Simulation summary

formula; case; method; remark; ³⁵Cl isotropic hyperfine coupling constant [MHz]; anisotropic ³⁵Cl hyperfine parameter b (A∥ = a + 2b) [MHz]
α-Al2O3; hafnium-chlorine pair (HfAl–ClO), charge +1, spin 1/2, about C1 symmetry, nucleus: Cl with 3 Al at 2.13 to 2.27 Å and 1 Hf at 2.37 Å, part of the defect, 2.37 Å from the atom with the most spin; DD-PBE0 on HSE06 geometries; the isotropic part lacks core polarization; -1.62; 1.40